We ran r²SCAN on the erbium tungsten nitride Er4WN4 (space group P4/nmm, #129) and found that its formation energy per atom is -1.80 eV/atom.
We ran r2SCANh on BiCu23GaAs7S32 (space group P-42m) and found that its formation energy per atom is -0.30 eV/atom.
We ran r²SCAN on Y5Sn4 intermetallic (space group P6_3/mcm, #193) and found that its formation energy per atom is -0.82 eV/atom.
We ran r2SCAN+rVV10 on the cesium indium selenide CsInSe2 (space group P2/m, #10) (treated as non-magnetic) and found that its formation energy per atom is -1.01 eV/atom.
When the lead platinum iridium oxide Pb4PtIr3O14 (space group C2/m, #12) is calculated with r²SCAN, the formation energy per atom is -1.03 eV/atom.
When HfCoGa5 intermetallic (space group P4/mmm, #123) is calculated with r²SCAN, the formation energy per atom is -0.34 eV/atom.
We ran r²SCAN on LuZn8Co15S32 (space group R-3m) and found that its formation energy per atom is -0.70 eV/atom.
When the cadmium beryllium gallium sulfide Cd27Be6Ga2S35 (space group P1, #1) is calculated with r2SCANh, the formation energy per atom is -0.86 eV/atom.
We ran HSE06 on kagome-staircase nickel orthovanadate and found that its formation energy per atom is -2.03 eV/atom.
We ran r²SCAN on W4Nb4Ta14CsAs4 (space group P4/mmm, #123) and found that its formation energy per atom is -0.27 eV/atom.
We ran r²SCAN on NaLaSiO4 (space group Pnma) and found that its formation energy per atom is -3.17 eV/atom.
We ran r²SCAN on the iron nickel phosphide FeNiP (space group P4/nmm, #129) and found that its formation energy per atom is -0.41 eV/atom.
When the lanthanum rhodium arsenide LaRh2As (space group Pnma, #62) is calculated with r2SCAN+rVV10, the formation energy per atom is -0.94 eV/atom.
When CaBi7V8O32 (space group P1) is calculated with r²SCAN, the formation energy per atom is -2.17 eV/atom.
When the lithium scandium germanide Li2ScGe2 (space group I4/mmm, #139) is calculated with r²SCAN, the formation energy per atom is -0.54 eV/atom.
As measured, CoAl2O4 (Fd-3m) has a formation enthalpy of -1948.9 kJ/mol (298 K). When cobalt aluminum oxide (space group Pnma, #62) is calculated with r2SCAN+U+rVV10, the formation energy per atom is -2.69 eV/atom.